Q: What does r2SCAN give for K3PaS6V2 (C2/m)?
A: The sizes of spin moments (with spin-orbit coupling, V) is 2.30 μB.

Task: estimate the r²SCAN+U result for CoO6PbY2 (P21/c).
Answer: sizes of spin moments (with spin-orbit coupling, Co) 2.58 μB

Q: What does r2SCAN give for Y5Co2Ir (I4/mcm)?
A: The sizes of spin moments (with spin-orbit coupling, Co) is 1.15 μB.

Task: estimate the r²SCAN+U result for NpSnF6 (Fm-3m).
Answer: sizes of spin moments (with spin-orbit coupling, Np) 2.48 μB

Task: estimate the r2SCAN result for Ir2Mg2Zn (P4/mbm).
Answer: sizes of spin moments (with spin-orbit coupling, Ir) 0.22 μB and net spin moment (with spin-orbit coupling) 0.48 μB per formula unit

Task: estimate the r²SCAN+U result for Sr3Co2CmO8 (Cm).
Answer: sizes of spin moments (with spin-orbit coupling, Co) 1.68 μB, sizes of spin moments (with spin-orbit coupling, Cm) 6.21 μB and net spin moment (with spin-orbit coupling) 9.83 μB per formula unit

Task: estimate the r2SCAN result for Mg2O8PaPu (Cmmm).
Answer: sizes of spin moments (with spin-orbit coupling, Pu) 0.99 μB

Task: estimate the r2SCAN result for HgO6PuRb2 (C2/m).
Answer: sizes of spin moments (with spin-orbit coupling, Pu) 1.05 μB, sizes of spin moments (with spin-orbit coupling, O) 0.06 μB and net spin moment (with spin-orbit coupling) 1.78 μB per formula unit

Task: estimate the r²SCAN+U+rVV10 result for cubic perovskite Cl3MnTl (Pm-3m).
Answer: sizes of spin moments (with spin-orbit coupling, Mn) 4.42 μB

Task: estimate the r²SCAN+rVV10 result for LiCeTeSe (R3m).
Answer: sizes of spin moments (with spin-orbit coupling, Ce) 1.01 μB

Task: estimate the r2SCAN result for CoAuSn4 (P4/mmm).
Answer: sizes of spin moments (with spin-orbit coupling, Co) 0.65 μB and net spin moment (with spin-orbit coupling) 0.51 μB per formula unit

Task: estimate the r²SCAN+U result for NiO6Sr2W (C2/m).
Answer: sizes of spin moments (with spin-orbit coupling, Ni) 1.71 μB